Computed values

With r2SCAN on HSE06 geometries, we obtain for K on Ga's site in wurtzite GaN [P63mc] (charge +1, spin 3/2, about Cs symmetry, nucleus: N with 4 Ga at 1.94 to 1.95 Å, 2.87 Å from the atom with the most spin, mean of 3 alike) (remark: a state with opposed spins is lower; the ground state is unsure; in a test radical the isotropic part was over 25% off the all-electron value) a ¹⁴N Fermi contact hyperfine constant of 1.92 MHz and an axial part b of the ¹⁴N hyperfine interaction (A∥ = a_iso + 2b) of 1.00 MHz.